{"compound": "FeMn", "space_group": "Pm3̄m, No. 221", "method": "DFT-LDA", "magnetic moment [μ_B/atom]": 1.45}
{"compound": "PdPtGe₂(010) surface", "space_group": "P2₁/m, No. 11", "system": "3.6 Å film", "method": "DFT (PBEsol)", "density of electronic states g(E) within roughly 0.2 eV on either side of the Fermi level [states/eV per atom]": 0.376}
{"compound": "hexagonal close-packed Pd(101̄0) surface", "system": "14.4 Å film", "method": "r2SCAN meta-GGA", "γ_surf [J/m^2]": 1.53, "measured": "Pd (fcc, Fm-3m): mean surface energy = 2.1 J/m²"}
{"compound": "InTe", "space_group": "R3m, No. 160", "system": "two-dimensional crystal, 3 layers", "method": "PBE+D3", "harmonic mean of the directional hole effective masses [m_0]": 0.878}